First-principles data

[PBE0-D3(BJ)/SMD//B3LYP-D4] Sc–O bond cleavage in ScF₂(H₂O)-OSc(OH)₂(H₂O) (a cluster model of Sc₂O₃) by HF₂⁻ in aqueous solution, 3 added explicit waters, c(etchant) = 1 mol/L, via initial addition of the new group to the metal (remark: this method missed its lab check; the metal has fewer neighbors than in many solids, so may react far more easily than its film; the metal may hold too few waters; ωB97M-V's barriers on metals are below measured ones; forms with a further bridge, which can be much lower, were left out): largest free energy barrier at 25 °C measured from the reactants or any preceding minimum = 34.9 kJ/mol, lg(k/s⁻¹) per bond from Eyring theory at 25 °C and c(etchant) = 1 mol/L = 6.7
[PBE0-D3(BJ)/SMD//B3LYP-D4] aqueous cleavage of the Si-O bond of Si-OH at a corner of the cube Si8O12, whose other corners bear H (a cluster model of SiO2) by acid hydrolysis with H3O⁺, 1 M etchant, 3 more waters treated explicitly, associative channel (remark: this method missed its lab check; probably too high, as the hydronium must stay beside the bond): largest free energy barrier at 25 °C measured from the reactants or any preceding minimum = 94.5 kJ/mol, lg(k/s⁻¹) per bond from Eyring theory at 25 °C and c(etchant) = 1 mol/L = -3.8
[r²SCAN-D4/SMD//B3LYP-D4] Ti–O bond cleavage in Ti(OH)₃-OTi(OH)₃ (a cluster model of TiO₂) by H₂PO₄⁻ in aqueous solution, pathway other than the lowest located, new ligand first coordinates at the metal center, 3 additional waters treated explicitly, 1 molar etchant (remark: this method missed its lab check; the metal has fewer neighbors than in many solids, so may react far more easily than its film; the metal may hold too few waters; ωB97M-V's barriers on metals are below measured ones; forms with a further bridge, which can be much lower, were left out): largest free energy barrier at 25 °C measured from the reactants or any preceding minimum = 59.3 kJ/mol
[PBE0-D3(BJ)/SMD//B3LYP-D4] aqueous cleavage of the Si-O bond of Si(OSiH3)2(O⁻)-OSiH3 (a cluster model of SiO2 in an alkali) by H3PO4, 1 M etchant, 3 more waters treated explicitly, associative channel (remark: this method missed its lab check): largest free energy barrier at 25 °C measured from the reactants or any preceding minimum = 59.0 kJ/mol, lg(k/s⁻¹) per bond from Eyring theory at 25 °C and c(etchant) = 1 mol/L = 2.5
[ωB97M-V/SMD//B3LYP-D4] In–As bond cleavage in In(OH)₂(H₂O)-AsH₂ (a cluster model of InAs) by HF in aqueous solution, 1 further explicit water, etchant at 1 M, pathway in which the metal is attacked first by the new group (remark: this method missed its lab check; the metal has fewer neighbors than in many solids, so may react far more easily than its film; the metal may hold too few waters; ωB97M-V's barriers on metals are below measured ones): largest free energy barrier at 25 °C measured from the reactants or any preceding minimum = 103.6 kJ/mol, lg(k/s⁻¹) per bond from Eyring theory at 25 °C and c(etchant) = 1 mol/L = -5.4
[ωB97M-V/C-PCM//B3LYP-D4] Ge(SiH₃)₂(OH)–SiH₃ + H₃O⁺(aq) (Ge–Si acid hydrolysis, SiGe cluster model), 3 additional explicit water molecules, 1 M etchant, direct pathway without adduct formation (remark: this method missed its lab check; probably too high, as the hydronium must stay beside the bond; ωB97M-V's barriers for Ge and SiGe are far above those from measured etch rates): largest free energy barrier at 25 °C measured from the reactants or any preceding minimum = 188.6 kJ/mol, lg(k/s⁻¹) per bond from Eyring theory at 25 °C and c(etchant) = 1 mol/L = -20.2
[r²SCAN-D4/SMD//B3LYP-D4] aqueous cleavage of the Si-O bond of Si(OH)2-O in the ring Si(OH)2O(SiH2O) (a cluster model of strained SiO2) by two HF, 3 additional explicit water molecules, 1 M preassociated etchant, alternative associative pathway, not the lowest path found (remark: this method missed its lab check): largest free energy barrier at 25 °C measured from the reactants or any preceding minimum = 31.8 kJ/mol
[ωB97M-V/C-PCM//B3LYP-D4] the aqueous cleavage of the Si-O bond of Si(OSiH3)F2-OSiH3 (a cluster model of SiO2) by HF2⁻, 2 further explicit waters, etchant at 1 mol/L, an alternative to the lowest path found, associative path (remark: this method missed its lab check): largest free energy barrier at 25 °C measured from the reactants or any preceding minimum = 34.6 kJ/mol